r2SCAN+rVV10 predicts that (cyclopentadienyl)tris(dimethylamido)hafnium adsorbed on a full inhibitor layer of 1,2,4-triazole (bound by triazole → C2H3N3*; 2.7 per nm²), less one molecule per cell, on bare (110) face of tungsten (1.48 nm² cell) (remark: not checked against measurements) has an adsorption energy for molecular (undissociated) adsorption, negative if favorable of -2.44 eV. r2SCAN+rVV10 gives chlorotrimethylsilane adsorbed on methylated amorphous SiO2 with 2.8 × 10¹⁴ Si-CH3/cm² and 1.4 × 10¹⁴ OH/cm² (SiOCH model) (1.45 nm² cell) (remark: not checked against measurements; one patch of a glass that a learned potential made; the slab may have a lower form) an adsorption energy for molecular (undissociated) adsorption, negative if favorable of -0.61 eV. r2SCAN+rVV10 gives MoO2Cl2 adsorbed on a full inhibitor layer of acetic acid (bound by AcOH → C2H3O2* + ½ H2; 6.8 per nm²) on bare (0001) face of cobalt (1.47 nm² cell) (remark: not checked against measurements; the adsorbed precursor is ionized, so this holds only at about one per cell) an adsorption energy for molecular (undissociated) adsorption, negative if favorable of -0.78 eV. rev-vdW-DF2//r2SCAN+rVV10 predicts that benzotriazole adsorbed on bare (111) face of copper (0.88 nm² cell) (remark: this method missed its lab check on desorption) has an adsorption energy for molecular (undissociated) adsorption, negative if favorable of -0.79 eV. HSE06-D3(BJ)//r2SCAN+rVV10 gives HfCl4 adsorbed on a full inhibitor layer of butylphosphonic acid (bound by BuPO3H2 + OH* → PC4H10O3* + H2O; 4.7 per nm²) on amorphous Ta2O5 with 4.7 OH per nm² (1.27 nm² cell) (remark: not checked against measurements; one patch of a glass that a learned potential made; the slab has a lower form) an adsorption energy for molecular (undissociated) adsorption, negative if favorable of -0.58 eV. r2SCAN+rVV10 predicts that tricarbonyl(trimethylenemethane)ruthenium adsorbed on a full inhibitor layer of trichloro(propyl)silane (bound by Si(nPr)Cl3 + H* → SiC3H7Cl2* + HCl; 2.6 per nm²), less one molecule per cell, on a-Si3N4 surface bearing 4.3 NH2 groups and 4.3 NH groups per nm² (1.16 nm² cell) (remark: not checked against measurements; one patch of a glass that a learned potential made; the slab has a lower form) has an adsorption energy for molecular (undissociated) adsorption, negative if favorable of -0.52 eV. rev-vdW-DF2//r2SCAN+rVV10 gives diethylzinc adsorbed on clean TiN(100) (1.16 nm² cell) (remark: not checked against measurements) an adsorption energy for molecular (undissociated) adsorption, negative if favorable of -0.91 eV. rev-vdW-DF2//r2SCAN+rVV10 predicts that HfCl4 adsorbed on a full inhibitor layer of bis(dimethylamino)dimethylsilane (bound by SiMe2(NMe2)2 → SiC6H17N2* + ½ H2; 2.0 per nm²) on bare (110) face of molybdenum (1.54 nm² cell) (remark: not checked against measurements; it binds more strongly between the inhibitors) has an adsorption energy for molecular (undissociated) adsorption, negative if favorable of -0.45 eV. optB88-vdW//r2SCAN+rVV10 predicts that (ethylcyclopentadienyl)(pyrrolyl)ruthenium adsorbed on a full inhibitor layer of butanethiol (bound by BuSH → C4H9S* + ½ H2; 5.7 per nm²) on bare Ru(0001) (1.57 nm² cell) (remark: not checked against measurements) has an adsorption energy for molecular (undissociated) adsorption, negative if favorable of -0.69 eV. HSE06-D3(BJ)//r2SCAN+rVV10 gives (cyclopentadienyl)tris(dimethylamido)hafnium adsorbed on a full inhibitor layer of 2,2,6,6-tetramethyl-3,5-heptanedione (enol) (bound by Hthd + OH* → C11H19O2* + H2O; 1.7 per nm²) on a-HfO2 slab with 6.7 surface OH per nm² (1.19 nm² cell) (remark: not checked against measurements; one patch of a glass that a learned potential made) an adsorption energy for molecular (undissociated) adsorption, negative if favorable of -0.78 eV. rev-vdW-DF2//r2SCAN+rVV10 predicts that H2O adsorbed on a full inhibitor layer of butylphosphonic acid (bound by BuPO3H2 + OH* → PC4H10O3* + H2O; 5.6 per nm²) on Cu2O(100) surface bearing 5.6 bridging OH groups per nm², representing the native oxide of copper (1.43 nm² cell) (remark: r2SCAN+rVV10 missed its lab check on layers' densities and losses) has an adsorption energy for molecular (undissociated) adsorption, negative if favorable of -0.12 eV. ωB97M-V//r2SCAN+rVV10 gives butanethiol adsorbed on germanium (100) surface, 2×1 dimer reconstruction, with one hydrogen atom on each dimer atom (1.28 nm² cell) (remark: not checked against measurements) an adsorption energy for molecular (undissociated) adsorption, negative if favorable of -0.49 eV. optB88-vdW//r2SCAN+rVV10 predicts that bis(cyclopentadienyl)ruthenium adsorbed on a-Al2O3 slab with 7.2 surface OH per nm² (1.11 nm² cell) (remark: not checked against measurements; one patch of a glass that a learned potential made; the slab has a lower form) has an adsorption energy for molecular (undissociated) adsorption, negative if favorable of -1.02 eV. optB88-vdW//r2SCAN+rVV10 predicts that MoO2Cl2 adsorbed on a full inhibitor layer of ethanol (bound by EtOH + OH* → C2H5O* + H2O; 4.1 per nm²) on a-TiO2 slab with 4.1 surface OH per nm² (1.46 nm² cell) (remark: not checked against measurements; one patch of a glass that a learned potential made) has an adsorption energy for molecular (undissociated) adsorption, negative if favorable of -1.08 eV.